Crystal & Symmetry & System & Theory & Remark & Result \\
\hline
carbon dioxide-III & Cmce & +1.2% uniaxial strain along [100] & DD-r2SCANH & - & theoretical minimum direct band gap 12.35 eV \\
Nb₂Sn & P6₃/mmc & - & DFT (LDA) & - & density of states within about 0.2 eV of the Fermi energy 0.969 states/eV per atom \\
MnFe₂Al₃ & Cmmm & at 8 GPa & DFT (LDA) & - & density of states within about 0.2 eV of the Fermi energy 1.025 states/eV per atom; spin polarisation near the Fermi level -53.82 %; maximum local spin moment 1.902 μB \\
Na₆CrFeSi₂C₂O₁₄ & Pm & +2.25% shear strain between [010] and [100] & DFT-HSE06 & not the ground state & total magnetic moment per atom 0.3 μB per atom \\
Sc₂S₂Se & R3̄m & - & rMS-RPBEl & doubtful: it includes the strain energy of another functional's geometry & E_f -1.8 eV/atom \\
InGa₂AlP₄ & P4̄2m & - & PET-MAD-S 1.6 (machine-learned potential) & - & elastic stiffness constant C44 55.47 GPa; ν_VRH 0.261; calculated Vickers hardness (empirical relation) 6.432 GPa; aggregate compressional wave velocity VP 5.819 km s⁻¹; isotropic aggregate VS 3.308 km s⁻¹; θD^el 393.1 K \\
Pb₃STe₂ & Immm & +1.5% biaxial strain in the (010) plane & DFT-r2SCAN & - & direction-averaged hole mass mh (harmonic mean) 0.146 m₀; E_strained − E_unstrained 5.321 meV/atom; mean in-plane stress (negative in compression) 1.731 GPa \\
PdTaF6 & C2/m & - & r2SCAN+rVV10 & - & E_f -2.7 eV/atom \\
Fe₂IrCo₂NiGa₂ & P4̄m2 & - & DFT-PBEsol & - & isotropic aggregate VS 2.680 km s⁻¹; θD^el 392.7 K \\
H₂Ca₂O₃ & P3̄m1 & -1.6% uniaxial strain along [11-20] & rev-vdW-DF2 & - & V/N 12 Å³/atom \\
DyPd₂Pb & Fm3̄m & - & DFT-r2SCAN & - & density of states within about 0.2 eV of the Fermi energy 2.178 states/eV per atom; ⟨vF⟩ 1.458 10⁵ m/s; spin polarisation near the Fermi level -77.93 %; maximum local spin moment 4.689 μB \\
ordered MnAl₀.₅Ga₀.₅ & P4/mmm & on the lattice of Mn2CuGa & DFT-PBEsol & - & average distance from each atom to its closest neighbor 2.584 angstrom; average distance from the Al site to its 12 nearest neighbors 2.598 angstrom \\